{"compound": "Si0.5Ge0.5(100)-(2×1) surface, each dimer atom capped by one F", "system": "etch step H(g) → H (on its neighbour Si), with the surface's Ge-Si parted (the first reaction of H• near the Ge-Si back bond of (*Si)2(*SiF)GeF), near the site: one Si atom starts bonded to Si at 2.35, Ge at 2.39, Ge at 2.40, Ge at 2.40 Å, 1.22 nm² cell", "method": "rev-vdW-DF2//r2SCAN+rVV10", "remark": "not checked against measurements; its electronic state is in doubt; one random arrangement of the alloy", "reaction energy relative to the separated reactants [eV]": -1.39}
{"compound": "SiH3CH3* → CH3* + SiH3* on I-precovered, Si-terminated Mo3Si(110) (5.9 I/nm²)", "system": "surface cell area 1.35 nm²", "method": "rev-vdW-DF2", "remark": "not checked against measurements; an adsorbed state may be short-lived", "reaction energy for separately adsorbed reactants and products [eV]": 1.27}
{"compound": "a-Al2SiO5", "system": "reaction Al-O + HBr → Al-Br + H-O of one molecule with one Al-O bond, minimum encountered when sampling such bonds", "method": "r2SCAN on r2SCAN+rVV10 geometries", "remark": "the same calculation in r2SCAN+rVV10 missed its lab check on reaction energies; a learned potential made the glass; the search is unsure in glasses with a metal", "ΔE_rxn (vs. free molecule + empty glass, negative = favourable) [eV]": -0.51}
{"compound": "(110)-oriented InAs with a clean surface", "system": "etch step (*AsF)(*F)2InF → the surface without it + InF3(g) (InF3 leaving; once the site has reacted with 3 F2), 1.57 nm² surface cell", "method": "rev-vdW-DF2//r2SCAN+rVV10", "remark": "not checked against measurements; it's only for a move to another site", "energy of reaction to the adsorbed products, desorption energy not included [eV]": -0.01}
{"compound": "4H-SiC(000-1), with one H on each top C atom", "system": "etch step (*Si)3CH + O(g) → (*Si)3C• + OH(g) (O• taking H), 0.98 nm² cell", "method": "RPBE//r2SCAN+rVV10", "remark": "not checked against measurements; on the hexagonally stacked one of this polytype's two terraces", "reaction energy ΔE = E(separated products) − E(separated reactants) [eV]": -0.37}
{"compound": "the reaction IrF* → Ir* + F* on Ir(100)", "method": "r2SCAN+rVV10//rev-vdW-DF2", "remark": "this method puts whole depositions too far uphill", "reaction energy for separately adsorbed reactants and products [eV]": 0.99}
{"compound": "reaction ZrCpCl3* → ZrCpCl2* + Cl* on Si-terminated ZrSi2(021) (axes c < a < b)", "method": "optB88-vdW//rev-vdW-DF2", "remark": "this method puts whole depositions too far uphill", "reaction energy for separately adsorbed reactants and products [eV]": -0.93}
{"compound": "reaction TiBr* → Ti* + Br* on Si/Ti-terminated C54-TiSi2(131) (axes a < b < c)", "method": "rev-vdW-DF2", "remark": "this method puts whole depositions too far uphill", "reaction energy for separately adsorbed reactants and products [eV]": 0.63}